Calculated properties

[PBE0] Sc4P2SbAsO16 [No. 71] (remark: doubtful: it includes the strain energy of another functional's geometry): mixing energy relative to Sc2PSbO8 and Sc2PAsO8 in the Cmmm structure = 3.872 meV/atom